With LDA, we obtain for Mg2GaAl3O8 (C2/m) (-2.4% biaxial strain in the (100) plane, other dimensions held) a conduction-band effective mass of 0.35 m_0.

With PBEsol, we obtain for hcp hafnium metal (P6_3/mmc) a bulk modulus B of 115 GPa. Measurements on it find a bulk modulus of 111 GPa (298 K, compressibility).

With PBEsol, we obtain for trigonal VZrHfN3 (P-3m1) (P-3m1 atomic arrangement with 33% mixed pairs) (remark: doubtful: it includes the strain energy of another functional's geometry) a heat of formation of -1.69 eV atom⁻¹.

Calculations on hexagonal CuZnSi (P-62m) with PBE yield a heat of formation of 0.16 eV atom⁻¹.